First-principles data

Crystal	Symmetry	System	Theory	Remark	Average electron effective mass [m₀]
C6H6N4O2	#2	at 4 GPa	DFT-LDA	-	2.26
ordered In0.6Al0.4P	#160	-1% biaxial strain in the (11-20) plane	DFT (PBEsol)	-	0.38
Ag3AuTe2	I4132	-	r2SCAN meta-GGA	-	0.27
InAlSe2	I-42d	-	DFT-LDA	-	0.30
C28H22O2S4	#14	at 1.5 GPa	HSE06+D3(BJ)	doubtful: the cell isn't fully relaxed	2.04
Y3GaO6	Cmc21	-	HLE17	-	0.60
Zn2HfGeO6	#146	-	DFT (PBEsol)	-	0.31
ordered AlTeCl0.5Br0.5	#8	-	r2SCAN+D3(BJ)	-	0.35
CaSnTe2	#123	-	vdW-DF-cx	-	0.10
Zr2TiS6	#163	-	optB88-vdW	-	0.65
K4Cu2AsSb	Amm2	-2% uniaxial strain along [100]	revTPSS	-	0.38
lithium trisilicate (Li2Si3O7)	#57	+1.6% uniaxial strain along [100]	DFT (PBEsol)	-	0.55
Sc2Hg3Sb4	P-43m	+3.6% uniaxial strain along [110], other dimensions held	vdW-DF2	doubtful: the gap is so narrow that the bands may be inverted	0.08
Li6H2ClF3	#8	-	DFT (PBEsol)	-	0.70
KAuS2	Cmcm	on the lattice of RbAuS2	DFT (PBEsol)	-	0.55
β-gallium monosulfide	#194	+1.5% uniaxial strain along [11-20], other dimensions held	HSE06+D3	-	0.49
alpha-nickel(II) molybdate	-	+2.4% biaxial strain in the (100) plane	r2SCAN+rVV10	doubtful	1.92
Na2MgH4	#139	-	DFT-LDA	-	0.56
C4F4S3	#2	-	HSE06+D3(BJ)	doubtful: the cell isn't fully relaxed	3.03
Cd2SiTe4	#121	-	r2SCAN meta-GGA	-	0.19
C10H6O6	#15	-	r2SCAN+D3(BJ)	-	3.37
C6H18SSi2	#15	at 6 GPa	rVV10	-	0.67
Cs4In4As3P	P1	-	HSE06 hybrid DFT	-	0.28
KAlTe2	#84	+3% biaxial strain in the (001) plane, other dimensions held	SOGGA	-	0.73